Calculations on a surface Ti atom (bonded to 5 N, and to O of the adsorbate; 0.2 Å above the adsorbate-free surface's top heavy atom) beside the adsorbed product of the step H2O → OH* + H* (H2O dissociates at a bond to H) on bare TiN (100) substrate (surface coverage 0.86 nm⁻²) with r2SCAN on r2SCAN+rVV10 geometries (remark: the product may have lower forms) yield a ground-state QTAIM charge of Ti of 2.03 e and an atoms-in-molecules (AIM) charge on Ti with the core vacancy present and its charge counted of 1.68 e.

With r2SCAN+rVV10, we obtain for one Ti atom on free-standing pristine monolayer h-BN, at 6% biaxial tension (where it lands) a net Bader charge of Ti of 0.48 e, a Hirshfeld moment on Ti of 3.10 μB, a N↑ − N↓ of 4 μB, a closest Ti–N distance of 2.46 Å and a closest Ti–B distance of 2.47 Å.